Calculated properties

CaHPO3·H2O [P2_1/c, No. 14] by r2SCAN+rVV10 => single-layer thickness (outermost atoms, center to center) 5.74 angstrom, interlayer spacing in the crystal 7.07 angstrom, shortest interlayer contact 1.75 angstrom
SrCu2O2 [I41/amd], interstitial Sr, in the growth that favours it most by r2SCAN with HSE06 band edges (remark: further charges may be stable) => formation energy at the VBM for charge state +2 -0.17 eV, formation energy at the VBM for charge state +1 2.33 eV, formation energy at the VBM for charge state 0 5.00 eV
(110) InPd2Sr5 surface [I4/mcm, No. 140], Pd termination above 2 Sr by DFT-r2SCAN => work function 3.02 eV
SrNi2Al9 [P6/mmm], (10-10) surface, ending in half a plane of SrAl over 2 Al by DFT-r2SCAN => average surface stress (f_xx + f_yy)/2 (positive in tension) 1.4 N/m
As2SO6 [P2_12_12, No. 18] by r2SCAN+rVV10 => E_above_hull 0.0 meV/atom, E_coh per atom 4.25 eV/atom, calculated density 3.68 g/cm^3
BaBi2B4O10 [P21/c], K on Ba's site, in the growth that favours it most by r2SCAN with HSE06 band edges (remark: further charges may be stable) => formation energy at the VBM for charge state 0 1.31 eV, formation energy at the VBM for charge state -1 2.12 eV
Pb2ZrTiO6 [P4mm], Nb on Zr's site by DFT-HSE06 (remark: further charges may be stable) => (0/+1) defect level above the top of the valence band 3.00 eV, (0/+1) defect level below the bottom of the conduction band 0.48 eV
(001) CdAg2GeTe2Se2 surface [C2, No. 5], a half layer of Cd termination above Te, from the bulk band edges by DFT-HSE06 => CBM depth below vacuum 4.75 eV